Simulation summary

[HSE06] AgCuS3Si (No. 9): cell volume per atom = 19.6 Å^3/atom
[r2SCAN] GeO6Ti2 (No. 60): bulk modulus B_0 = 243 GPa
[r2SCAN+rVV10] Br9CaCs3Sn2 (No. 62), (1 0 1) surface plane: surface formation energy = 0.23 J m-2
[r2SCAN+rVV10] Mg2Se4Sn (No. 65): bulk modulus B_0 = 50 GPa
[r2SCAN] BiO6Rh3 (No. 12): bulk modulus B_0 = 133 GPa
[r2SCAN] GeTiY (No. 139): maximum local moment m_max = 0.99 μB, magnetic polarization J = 0.34 T, magnitude of the spin polarisation P at the Fermi energy = 42 %, energy advantage of parallel spin alignment over the best alternative arrangement = 88 meV per magnetic atom
[r2SCAN] thorium pyrophosphate (No. 2), (0 1 1) surface plane: surface formation energy = 0.70 J m-2
[r2SCAN] Cu4Sn4Ti3 (No. 111): E_f = -0.17 eV per atom